DFT results

| crystal | system | theory | remark | energy relative to the wurtzite phase [meV per formula unit] |
|---|---|---|---|---|
| zinc blende Al0.67Sc0.33N co-doped with 2.08% Ca and 2.08% Hf on the cation sites | stress-free, one quasi-random Al30Sc16HfCaN48 cell | r2SCAN+rVV10 | not checked against measurements | 122.8 |
| zinc-blende-type ZnO alloyed with Sr at a cation fraction of 4.17% | stress-free, one quasi-random Zn46Sr2O48 cell | HSE06 on r2SCAN+rVV10 geometries | not checked against measurements | 25.2 |
| B1-phase ZnO with Mg occupying 33.3% of cation sites | stress-free, one quasi-random Zn32Mg16O48 cell | HSE06 on r2SCAN+rVV10 geometries | the same calculation in r2SCAN+rVV10 missed its lab check | 116.6 |
| co-substituted layered hexagonal Al0.67Sc0.33N (no buckling allowed) with Be at a cation fraction of 2.08% and O at an anion fraction of 2.08% | stress-free, one quasi-random Al31Sc16BeN47O cell | r2SCAN+rVV10 | not checked against measurements | 82.1 |
| zinc blende ZnO with Ti on 2.08% of the cation sites and compensating vacancies on 2.08% of the cation sites | stress-free, one quasi-random Zn46TiO48 cell | DFT (PBEsol) | not checked against measurements | 15.7 |
| zinc-blende-type AlN alloyed with Ga at a cation fraction of 66.7% | stress-free, one quasi-random Ga32Al16N48 cell | DFT (LDA) | not checked against measurements | 17.0 |
| Ca/Si co-substituted GaN in the layered hexagonal phase, kept flat, with cation-site fractions of 4.17% and 4.17%, respectively | stress-free, one quasi-random Ga44Ca2Si2N48 cell | HSE06 on r2SCAN+rVV10 geometries | not checked against measurements | 474.8 |
| rock salt AlN with Ca on 4.17% of the cation sites and Hf on 4.17% of the cation sites | stress-free, one quasi-random Al44Ca2Hf2N48 cell | DFT (PBEsol) | the same calculation in r2SCAN+rVV10 missed its lab check | 201.0 |